DFT results

Formula  Space group  Case  Theory  Average Poisson strain [%]
Ta2WCo9  R3m, no. 160  +1.5% uniaxial strain along [11-20]  DFT (PBEsol)  -0.403
Hf2ZrTiO8  I-42m  +2% uniaxial strain along [110]  DFT (r2SCAN)  -1.001
hexagonal zinc sulphide  -  -1.2% uniaxial strain along [11-20]  DFT (PBEsol)  0.353
ZrTaCN  P4/mmm  -0.8% uniaxial strain along [001]  DFT (r2SCAN)  0.131
Cs2LiInCl6  P4/mmm, no. 123  +3.6% uniaxial strain along [110]  DFT (PBEsol)  -1.076
Zn7S2Se5  R3m, no. 160  +0.75% uniaxial strain along [0001]  DFT (PBE)  -0.173
NiCu2Al  R-3m, no. 166  +2.25% uniaxial strain along [0001]  DFT (PBEsol)  -0.565
InAl4P5  R3m, no. 160  +1% uniaxial strain along [0001]  DFT (PBEsol)  -0.220
ZrNbN2  P4/mmm, no. 123  +1% uniaxial strain along [001]  DFT (PBEsol)  -0.160
Y5Sb3  P6_3/mcm, no. 193  +1% uniaxial strain along [1-100]  DFT (PBEsol)  -0.269
InGaMgO4  R3m, no. 160  -0.5% uniaxial strain along [0001]  DFT (PBEsol)  0.154
TaW3S6Te2  P3m1, no. 156  -0.75% uniaxial strain along [1-100]  PBE+D3(BJ)  0.216
TiNbAlC  P-3m1, no. 164  +2.4% uniaxial strain along [0001]  DFT (r2SCAN)  -0.460
HfZrO4  P-4m2  +1% uniaxial strain along [110]  DFT (PBEsol)  -0.193
rutile-type chromium dioxide  -  +0.5% uniaxial strain along [001]  DFT (PBEsol)  -0.162
Ti4AlC2As  P-6m2, no. 187  +3% uniaxial strain along [1-100]  DFT (r2SCAN)  -0.828
NaGe5  P-42_1m, no. 113  -1% uniaxial strain along [110]  DFT (r2SCAN)  0.176
Rb4Au7Sn2  R-3m  -0.75% uniaxial strain along [0001]  DFT (r2SCAN)  0.285
V2Nb3Ta2C7  R3m, no. 160  -3% uniaxial strain along [0001]  DFT (r2SCAN)  0.838
BaLiAgGeSe4  I-4, no. 82  +2% uniaxial strain along [001]  DFT (PBEsol)  -0.503
LiBaGaP2  I-4m2, no. 119  -1% uniaxial strain along [001]  DFT (PBEsol)  0.231
AlBN2  P3m1, no. 156  +2.4% uniaxial strain along [0001]  DFT (PBEsol)  -0.411
Cd6Se5Te  R3, no. 146  +1% uniaxial strain along [0001]  DFT-LDA  -0.320
CdZn4SSe4  R3m, no. 160  +1.5% uniaxial strain along [0001]  DFT (PBE)  -0.375